Computed values

formula; space group; case; theory; remark; result; observed
tetragonal Mn1 Pt6 Zr1; P4/mmm; -; r2SCAN meta-GGA; -; magnetic moment on the manganese atom 4.20 μ_B; -
La2HfN2Te2; I4/mmm; -; r2SCAN + spin-orbit coupling; -; "valence-band spin-orbit splitting ΔSO 0.63 eV; valence-band spin splitting 0.00 meV; linear-in-k valence-band spin-splitting parameter 0.00 eV Å; spin-splitting energy ΔE (CB) 0.00 meV; conduction band spin splitting parameter αc 0.00 eV Å"; -
Ag4AuIn; C2/m; -; r2SCAN meta-GGA; -; interband ε2 averaged over 800–2500 nm 22; -
orthorhombic S; Fddd; -; r2SCAN+rVV10; -; heat of formation 0.1 eV/atom; S (monoclinic, P21/c): formation enthalpy 0.3 kJ/mol (relative to orthorhombic S)
Y3CoIn; P-1; -; r2SCAN meta-GGA; -; "4d orbital population per Y atom (occupied states) 2.0; centroid of the occupied Y 4d PDOS (EF = 0) -1.52 eV; 3d orbital population per Co atom (occupied states) 7.9; centroid of the occupied Co 3d PDOS (EF = 0) -2.05 eV; 5s orbital population per In atom (occupied states) 1.2; centroid of the occupied In 5s PDOS (EF = 0) -5.62 eV"; -
monoclinic Bi1 Se2 Sn4 Te1; P2/m; -; r2SCAN+rVV10; -; "hyperbolic window width 0.00 eV; interband ε2 averaged over 800–2500 nm 35"; -
monoclinic Cr1 O5 V2; Cc; -; r2SCAN+U; -; "Curie temperature (Tc) 122 K; magnetic transition temperature (MFA) 230 K; paramagnetic Curie–Weiss temperature 153 K; total magnon bandwidth W_mag 177 meV; spin-wave stiffness constant D 35 meV Å²; exchange stiffness 1.0 pJ/m"; -
triclinic C28H28N2O4; P-1; -; r2SCAN+rVV10; -; "average net Bader charge per C atom 0.11 e; average net Bader charge per H atom 0.08 e; average net Bader charge per O atom -0.98 e; average net Bader charge per N atom -0.70 e"; -
tetragonal La1 Pd1 Rh1 Sn2; P4/nmm; -; r2SCAN meta-GGA; -; "La-site Vzz 2.22 ×10²¹ V/m²; ηQ(La) 0.00; absolute value of the nuclear quadrupole coupling constant of lanthanum 11.0 MHz; highest-frequency La NQR line 2.36 MHz; Rh-site Vzz -2.17 ×10²¹ V/m²; ηQ(Rh) 0.00"; -
orthorhombic Pt1 Sc2 Y1; Cmcm; -; r2SCAN meta-GGA; -; "average net Bader charge per Y atom 1.30 e; average net Bader charge per Sc atom 1.05 e; average net Bader charge per Pt atom -3.40 e"; -
orthorhombic I2 Li1 O4 Sb3; Amm2; recoil-free γ-ray resonance absorption by antimony-121; r2SCAN meta-GGA; -; site-averaged isomer shift δIS (rel. to InSb) -7.04 mm/s; -
Sc3Pt2Zn3; P-62m; -; r2SCAN meta-GGA; -; (ρλ)_max (worst transport axis) 20.3 ×10⁻¹⁶ Ω m²; -
monoclinic Ni1 Sb1 Se4; P2/m; -; r2SCAN+rVV10; -; "plasma energy 2.23 eV; Fermi velocity vF (rms) 3.69 ×10⁵ m/s; electrical resistivity times electron MFP 39.9 ×10⁻¹⁶ Ω m²; lowest plasma frequency ωp 1.97 eV; largest principal value of ωp 2.66 eV; ρ0λ along the best axis 30.6 ×10⁻¹⁶ Ω m²"; -
orthorhombic Ga1 Pd5 Y6; Cmmm; -; r2SCAN meta-GGA; -; "hyperbolic window width 0.00 eV; interband ε2 averaged over 800–2500 nm 26"; -
orthorhombic Ba1 S3; Aea2; -; r2SCAN+rVV10; -; "Ba-site Vzz -8.52 ×10²¹ V/m²; ηQ(Ba) 0.36; absolute value of the nuclear quadrupole coupling constant of barium 48.6 MHz; highest-frequency Ba NQR line 24.8 MHz"; -
KPrSiSe4; P21; -; r2SCAN+rVV10; 4f levels left out; calculated Eg 2.4 eV; -